{"formula": "monoclinic hafnia", "sg": "P21/c", "case": "(F_O–Y_Hf) defect complex, charge +1, spin 1/2, on the O site with 3 Hf at a mean 2.08 Å, about C1 symmetry, nucleus: Y with 6 O at 2.15 to 2.40 Å and 1 F at 2.23 Å, part of the defect, 2.4 Å from the atom with the most spin", "xc": "DD-PBE0 on HSE06 geometries", "local spin population from Voronoi analysis [electrons]": 0.001}
{"formula": "Sc in place of one Ru atom in the top plane of the Ru(10-10) surface", "xc": "rev-vdW-DF2", "remark": "this method missed its lab check on pure metals", "substitution energy of Sc for Ru relative to bulk Sc and bulk Ru [eV]": -2.02, "segregation energy relative to the equivalent site 4.6 Å below the surface (negative if this site is favored) [eV]": -1.67}
{"formula": "step NH3* + O* -> NH2* + OH* over Sc/Si-terminated ScSi(010), axes c < a < b", "xc": "rev-vdW-DF2", "remark": "not checked against measurements", "reaction energy at infinite separation of the adsorbed species [eV]": -0.60}
{"formula": "aqueous conversion of [Ce(C5H7O2)(OH)(H2O)6]²⁺ (capped square antiprismatic, singlet, ligand bound by 2 carbonyl O) to [Ce(C5H7O2)(OH)(H2O)5]²⁺ (dodecahedral, singlet, ligand bound by 2 carbonyl O)", "case": "balanced by liquid water; ligand, in any protonation state: acetylacetonate", "xc": "ωB97M-V/SMD//B3LYP-D4 with 12 explicit outer waters and a learned potential's vibrations", "remark": "not checked against measurements; unsure by about 10 kJ/mol", "ΔG⦵ at 25 °C [kJ mol⁻¹]": 9.0}
{"formula": "a-InGaZnO4", "case": "In atom (with a share of the trapped electrons; neighbours O at 2.13, 2.20, 2.24, 2.25 and 2.36 Å; nearest metal Ga at 2.97 Å; 2.1 Å from the defect) at an O vacancy with one H 2.4 Å away (charge -1; as H on metal; the missing O was bonded to 3 In and 1 Ga; the metals nearest to the vacant site are Ga at 1.4 Å, In at 1.9 Å, In at 2.1 Å, In at 2.5 Å and Ga at 3.4 Å)", "xc": "LAK ΔSCF on r²SCAN geometries", "remark": "not checked against measurements; a learned potential made the glass; it may ionize in a larger cell; metals trap two of the electrons, and in HSE06 such forms are almost never as stable as charge +1; without the cell's charged background, about 0.2 eV higher per unit of positive charge", "E_B(In 3d) − ⟨E_B(In 3d, defect-free film)⟩ [eV]": -0.47}
{"formula": "Si2N2O", "sg": "Cmc21", "case": "N on O's site next to N on O's site, charge +1, spin 1/2, about Cs symmetry, nucleus: N with 1 N at 1.37 Å and 2 Si at 1.84 Å, part of the defect, 1.37 Å from the atom with the most spin", "xc": "HSE06", "l = 1 component of the spin population in the atom's PAW sphere [electrons]": 0.260}
{"formula": "beta-silicon nitride", "case": "Nb_Si center, charge 0, spin 1/2, about Cs symmetry, nucleus: N with 2 Si at 1.69 to 1.70 Å and 1 Nb at 1.95 Å, 1.95 Å from the atom with the most spin", "xc": "PBEsol on HSE06 geometries", "isotropic part of the nitrogen-14 hyperfine tensor [MHz]": -3.95, "¹⁴N anisotropic hyperfine constant b (A∥ = a + 2b) [MHz]": 1.23, "¹⁴N NQCC [MHz]": 0.89, "local spin population from Voronoi analysis [electrons]": 0.032}
{"formula": "amorphous Hf0.5Zr0.5O2/amorphous SiO2 heterostructure", "case": "Si atom (bonded to 4 O at 1.57 to 1.73 Å; 2.1 Å from the defect's centre; 1.6 Å into the amorphous SiO2 from the interface) at an O vacancy (charge +2; 3.1 Å into the amorphous SiO2 from the interface) in a stack", "xc": "PBEsol ΔSCF on HSE06 geometries", "remark": "atoms' shifts narrowly missed their lab check; one small model of the interface; includes a wider rearrangement of the stack; the frozen core made Si's shifts 12% too large in test molecules", "Si 2p chemical shift from the average binding energy in the bulk-like region of the amorphous SiO2 in the absence of the defect [eV]": 0.63, "Si 2p core-level shift in the initial-state approximation, relative to the average for atoms inside the amorphous SiO2 in the absence of the defect [eV]": 0.88, "core-hole screening part of the silicon 2p XPS peak shift from the mean position inside the defect-free amorphous SiO2 layer [eV]": -0.25}
{"formula": "low-cristobalite SiO2(101) (single-silanol coverage: 4.9 nm⁻²)", "case": "band of the Si-O stretch of OH bonded to Si (mixed with the bend of OH bonded to Si; motion of the slab's own bonds; the lower in wavenumber of 2 such; 2 modes per cell) at the reacting site before the step O-MoCl4* + BEt3 → O-MoEtCl3* + BEt2Cl (earlier: MoCl5 binds at O-H and loses Cl as HCl), A_cell = 1.6 nm²", "xc": "r²SCAN+rVV10", "remark": "such values missed their lab check in r2SCAN+rVV10", "harmonic frequency ω of the band's lowest-frequency mode [cm^-1]": 906, "ω_harm (highest mode of the band) [cm^-1]": 913}
{"formula": "amorphous Ga-Zn oxide (Ga:Zn = 1:5)", "case": "O atom (bonded to 4 Zn; 3.15 Å from the defect) at an O vacancy (charge 0; the missing O was bonded to 5 Zn; nearest metals Zn at 1.9 Å, Zn at 2.0 Å, Zn at 2.1 Å, Zn at 2.4 Å and Zn at 2.6 Å)", "xc": "r2SCAN", "remark": "not checked against measurements; a learned potential made the glass; with the core hole its sign may differ", "initial-state ΔBE(O 1s) vs. the O mean in the defect-free film [eV]": 0.36, "O 1s binding energy shift without final-state effects, relative to the same atom in the absence of the defect [eV]": 0.19}
{"formula": "amorphous Ga-Zn mixed oxide with a molar Ga-to-Zn ratio of 5:1", "case": "O atom (bonded to 3 Ga; 2.08 Å from the defect) at an O vacancy (charge 0; the missing O was bonded to 3 Ga; nearest metals Ga at 1.5 Å, Ga at 1.5 Å, Ga at 2.0 Å, Ga at 3.2 Å and Zn at 3.3 Å)", "xc": "r2SCAN", "remark": "not checked against measurements; a learned potential made the glass; with the core hole its sign may differ", "initial-state ΔBE(O 1s) vs. the O mean in the defect-free film [eV]": -0.50, "O 1s binding energy shift without final-state effects, relative to the same atom in the absence of the defect [eV]": 0.01}
{"formula": "chlorine interstitial (Cl_i) in amorphous In-Ga oxide with In:Ga = 1:1", "case": "site-averaged, Fermi level at the conduction band minimum (n-type limit), ½Cl2 reference", "xc": "DD-PBE0", "remark": "a learned potential made the glass; not checked against measurements", "defect formation energy, q = -1 [eV]": -0.91}